{"formula": "Ni3Sn-type Ti3In", "xc": "HSE06 hybrid DFT", "mean atomic volume [A^3/atom]": 18}
{"formula": "SrAl", "sg": "Pm-3m", "xc": "DFT-LDA", "mean atomic volume [A^3/atom]": 28}
{"formula": "TiWV2Ge2", "sg": "P4mm", "xc": "r2SCAN meta-GGA", "mean atomic volume [A^3/atom]": 15}
{"formula": "Zr3SiSe", "sg": "Cmcm", "xc": "MACE-MPA-0 (machine-learned potential)", "mean atomic volume [A^3/atom]": 20}